{"compound": "Sc-Cu-Ag-Zn compound Sc4Cu2AgZn", "space_group": "R-3m, rhombohedral", "method": "DFT (r2SCAN)", "shortest Sc–Cu bond length [angstrom]": 2.80, "shortest Sc–Zn bond length [angstrom]": 2.83, "shortest Sc–Ag bond length [angstrom]": 2.88}
{"compound": "Hf4Co2In3Ga2", "space_group": "P2/m", "method": "DFT (r2SCAN)", "shortest Co–Ga bond length [angstrom]": 2.58, "shortest Hf–Co bond length [angstrom]": 2.60, "shortest Co–In bond length [angstrom]": 2.78, "shortest In–Ga bond length [angstrom]": 2.87}
{"compound": "Ta5WRu4", "space_group": "P4/mmm", "method": "DFT (r2SCAN)", "shortest Ta–Ru bond length [angstrom]": 2.72, "shortest Ta–W bond length [angstrom]": 2.75}
{"compound": "C20H24CoN14O4", "space_group": "P-1, triclinic", "method": "r²SCAN+rVV10", "shortest O–H bond length [angstrom]": 0.97, "shortest C–H bond length [angstrom]": 1.07, "N–N nearest-neighbor distance [angstrom]": 1.31, "shortest C–N bond length [angstrom]": 1.32, "C–C nearest-neighbor distance [angstrom]": 1.38, "shortest Co–O bond length [angstrom]": 2.07}
{"compound": "Sr-Pt-Ag-Zn compound Sr2Pt3AgZn4", "space_group": "P-4m2, tetragonal", "method": "DFT (r2SCAN)", "shortest Pt–Zn bond length [angstrom]": 2.51, "shortest Ag–Zn bond length [angstrom]": 2.58, "shortest Sr–Pt bond length [angstrom]": 3.31}
{"compound": "RbBi3O4Cl2", "space_group": "Amm2, orthorhombic", "method": "DFT (r2SCAN)", "shortest Bi–O bond length [angstrom]": 2.18, "shortest Rb–O bond length [angstrom]": 2.83, "shortest Rb–Cl bond length [angstrom]": 3.26, "shortest Bi–Cl bond length [angstrom]": 3.30}
{"compound": "Ca2NiAuN (calcium nickel gold nitride)", "space_group": "P4/mmm, tetragonal", "method": "DFT (r2SCAN)", "shortest Ni–N bond length [angstrom]": 1.80, "shortest Ca–N bond length [angstrom]": 2.49, "shortest Ca–Au bond length [angstrom]": 3.07}
{"compound": "C14H17BrCl2N2S", "space_group": "P-1, triclinic", "method": "r²SCAN+rVV10", "shortest H–N bond length [angstrom]": 1.02, "shortest C–H bond length [angstrom]": 1.08, "shortest C–N bond length [angstrom]": 1.33, "C–C nearest-neighbor distance [angstrom]": 1.36, "shortest C–S bond length [angstrom]": 1.71, "shortest C–Cl bond length [angstrom]": 1.73}
{"compound": "Mn-Ni-Ir compound MnNiIr2", "space_group": "P4/mmm, tetragonal", "method": "DFT (r2SCAN)", "shortest Mn–Ir bond length [angstrom]": 2.61, "shortest Ni–Ir bond length [angstrom]": 2.61}
{"compound": "Ag2MnGaSe4 (silver manganese gallium selenide)", "space_group": "I-4, tetragonal", "method": "r²SCAN+rVV10", "shortest Ga–Se bond length [angstrom]": 2.41, "shortest Mn–Se bond length [angstrom]": 2.46, "shortest Ag–Se bond length [angstrom]": 2.60}
{"compound": "Cs2PbGeCl6", "space_group": "Fm-3m, cubic", "method": "r²SCAN+rVV10", "shortest Ge–Cl bond length [angstrom]": 2.61, "shortest Pb–Cl bond length [angstrom]": 2.82, "shortest Cs–Cl bond length [angstrom]": 3.84}
{"compound": "Ta-Co-Al compound TaCo4Al5", "space_group": "P4/mmm, tetragonal", "method": "DFT (r2SCAN)", "shortest Co–Al bond length [angstrom]": 2.44, "Ta–Ta nearest-neighbor distance [angstrom]": 2.84}